First-principles data

Within DFT (r2SCAN), Tb2AlGe3 [Pnma] is found to have a ρλ along the worst axis of 54.9 ×10⁻¹⁶ Ω m².
Pr4N2Se3 [C2/c] was studied in DFT (r2SCAN) (remark: 4f levels left out), where its pressure coefficient of the band gap dE_g/dP equals -18.8 meV/GPa, its calculated volume deformation potential of the band gap aV equals 1.27 eV, its calculated dE_g^dir/d ln V equals 1.46 eV and its bulk modulus B equals 67.3 GPa.
Within r²SCAN+rVV10, RbAuScTe3 [P21/m] is found to have a formation enthalpy of -0.95 eV atom⁻¹.
Within DFT (r2SCAN), Li2IrPtCd2In2 [P-4m2] is found to have an optical absorption per unit volume of a small spherical particle in water between 400 and 700 nm of 29 μm²/μm³ and an optical absorption per unit volume of a small spherical particle in water between 700 and 1350 nm of 3.3 μm²/μm³.